| Compound | Case | Theory | Remark | Result |
|---|---|---|---|---|
| Ta_5 supported on non-terminated Si(100) with a p(2×2) buckled-dimer structure | lowest form found, unreacted with the surface | GGA-PBEsol | the same calculation in r2SCAN+rVV10 missed its lab check; an atom lies within the surface; a larger cell may hold a lower, longer shape; rests on an intact structure that is metastable against reacting with the surface | energy per atom relative to the bulk metal 1.07 eV; binding energy per atom against free atoms (positive if bound) 7.87 eV; energy to split into adsorbed clusters of 3 and 2 atoms 2.35 eV |
| Ag3 on S-deficient monolayer MoS<sub>2</sub> (freestanding, one S vacancy per 16 top S sites) | lowest form found, unreacted with the surface | rev-vdW-DF2 | the same calculation in r2SCAN+rVV10 missed its lab check | energy per atom relative to the bulk metal 0.83 eV; binding energy per atom against free atoms (positive if bound) 1.93 eV |
| rhodium cluster (5 atoms) on SiO<sub>2</sub> (α-cristobalite, (101) surface, 4.9 Si-CH<sub>3</sub> per nm²) | lowest form found, unreacted with the surface | GGA-PBEsol | the same calculation in r2SCAN+rVV10 missed its lab check; rests on an intact structure that is metastable against reacting with the surface | energy per atom relative to the bulk metal 2.92 eV; binding energy per atom against free atoms (positive if bound) 3.75 eV; energy to split into adsorbed clusters of 3 and 2 atoms 4.07 eV |
| supported Rh_3 cluster on bare m-HfO<sub>2</sub>(-111) | lowest form found, unreacted with the surface | rev-vdW-DF2 | the same calculation in r2SCAN+rVV10 missed its lab check | energy per atom relative to the bulk metal 2.44 eV; binding energy per atom against free atoms (positive if bound) 3.67 eV |
| a 6-atom Co cluster on Ti(0001) | lowest form found, unreacted with the surface | r²SCAN+rVV10 | this method missed its lab check; a larger cell may hold a lower, longer shape; the slab's magnetism may be an artefact; its magnetic state differs between methods; the reference is hcp Co, though this method puts fcc lower | energy per atom relative to the bulk metal 0.37 eV |
| a 2-atom Cu cluster on TiN(111), with a full layer of O in the places of the next N, and H on one O in three | lowest form found, unreacted with the surface | GGA-PBEsol | the same calculation in r2SCAN+rVV10 missed its lab check; an idealized termination | energy per atom relative to the bulk metal 2.14 eV; binding energy per atom against free atoms (positive if bound) 1.93 eV |